First-principles data

CaPbSn2O6 [Amm2] was studied in PBE (remark: doubtful), where its hole mass (harmonic mean over directions) equals 1.624 m_e.
chalcopyrite BeSiN2 [I-42d] (+1.6% uniaxial strain along [001]) was studied in mBJ (remark: doubtful), where its hole mass (harmonic mean over directions) equals 0.771 m_e.
Within PBEsol, ordered In₀.₅Ga₀.₅AlO₃ [No. 8] (under biaxial strain of +0.75% in the (010) plane) (remark: doubtful) is found to have a hole mass (harmonic mean over directions) of 3.266 m_e.
TiO2(B) [C2/m] (-1% uniaxial strain along [010]) was studied in GFN1-xTB (tight binding) (remark: doubtful), where its hole mass (harmonic mean over directions) equals 3.242 m_e. When unstrained TiO2 (anatase, I41/amd) is measured, the hole mass is 0.8 m_e.
Al₂GaInSc₂N₆ [No. 1] was studied in PBEsol, where its hole mass (harmonic mean over directions) equals 0.626 m_e and its energy relative to the C2 order with 71% unlike pairs equals -4.770 meV/atom.
Within PBE, MnK₂PI [No. 46] (under biaxial strain of +3% in the (100) plane) (remark: not the ground state; doubtful: the gap is so narrow that the bands may be inverted) is found to have a hole mass (harmonic mean over directions) of 2.351 m_e.
Within PBE, ordered Cd₀.₄Zn₀.₆S₀.₈Se₀.₂ [No. 160] is found to have a hole mass (harmonic mean over directions) of 0.371 m_e.
wurtzite AlN [P63mc] (+1% biaxial strain in the (10-10) plane) was studied in PBE, where its hole mass (harmonic mean over directions) equals 0.708 m_e, its energy relative to the unstrained cell equals 2.517 meV/atom and its mean in-plane stress, positive in tension equals 3.872 GPa.
Within PBE, Cu2CdTiTe4 [I-42m] (-1% uniaxial strain along [110]) (remark: doubtful: the gap is so narrow that the bands may be inverted) is found to have a hole mass (harmonic mean over directions) of 0.894 m_e.
Within PBE, Al₂InSc₃N₆ [No. 8] (remark: doubtful) is found to have a hole mass (harmonic mean over directions) of 0.657 m_e.
Within GFN1-xTB (tight binding), PbSi₂N₄ [No. 6] (remark: doubtful) is found to have a hole mass (harmonic mean over directions) of 2.929 m_e.
Sc5Al3N8 [Pm] was studied in TPSS, where its hole mass (harmonic mean over directions) equals 0.436 m_e.
cubic ZrBaO₃ [No. 221] (uniaxially strained by +2.25% along [001]) was studied in r2SCAN (remark: doubtful), where its hole mass (harmonic mean over directions) equals 1.309 m_e.
Ta2O5 [Pmm2] was studied in PBE, where its hole mass (harmonic mean over directions) equals 1.884 m_e.
CdZnSSe [P3m1] (+1.5% biaxial strain in the (11-20) plane) was studied in PBE, where its hole mass (harmonic mean over directions) equals 0.283 m_e, its energy relative to the unstrained cell equals 3.215 meV/atom and its mean in-plane stress, positive in tension equals 1.383 GPa.
Within LDA, ordered Sn₀.₂Ge₀.₈S₀.₂Te₀.₈ [No. 160] (remark: doubtful) is found to have a hole mass (harmonic mean over directions) of 0.186 m_e.
NbVO₅ [No. 6] was studied in LDA, where its hole mass (harmonic mean over directions) equals 2.014 m_e.
Within RPBE, Hg₃Cd₃MgTe₇ [No. 160] is found to have a hole mass (harmonic mean over directions) of 0.113 m_e.
ordered AlP₀.₅As₀.₅ [No. 115] (keeping the Ga₂PAs lattice) was studied in LDA, where its hole mass (harmonic mean over directions) equals 0.291 m_e.
Within PBE+D3, AlGaO₃ [No. 146] (under biaxial strain of +2% in the (0001) plane) is found to have a hole mass (harmonic mean over directions) of 1.642 m_e.
A sheet of W2MoS6 (+1% biaxial strain in its plane) was studied in GFN1-xTB (tight binding), where its hole mass (harmonic mean over directions) equals 1.038 m_e, its energy relative to the unstrained cell equals 2.372 meV/atom and its mean in-plane stress, positive in tension equals 1.233 N/m.
Within PBE, LiAlO2 [P41212] is found to have a hole mass (harmonic mean over directions) of 2.463 m_e.
Within LDA, a sheet of GeBiSbTe4 is found to have a hole mass (harmonic mean over directions) of 0.425 m_e.
2H-MoTe₂ [No. 194] (uniaxially strained by +2.4% along [11̄00]) was studied in rVV10, where its hole mass (harmonic mean over directions) equals 1.298 m_e, its energy relative to the unstrained cell equals 4.646 meV/atom and its uniaxial stress, positive in tension equals 2.300 GPa.